DFT results

PBE0-D3(BJ) predicts that the gas-phase reaction GeMe3(OH) → GeMe3 + OH (remark: not checked against measurements) has a bond dissociation enthalpy, ΔH_298 of 430.4 kJ mol⁻¹ and a reaction entropy at 298 K and 1 bar of 146 J/(mol K).